When the complex formed by a C dopant on an O site and a Sc dopant on a Hf site in HZO (HfZrO₄) in Pc (polar orthorhombic phase, Hf and Zr in alternate (001) planes, charge 0, spin 1/2, on the O site with 2 Hf and 1 Zr at a mean 2.11 Å, about C1 symmetry, nucleus: Hf with 6 O at 2.09 to 2.39 Å and 1 C at 2.23 Å, 2.23 Å from the atom with the most spin) is calculated with r2SCAN on HSE06 geometries (remark: this charge is never the stable one), the Voronoi spin population of the atom is 0.081 electrons.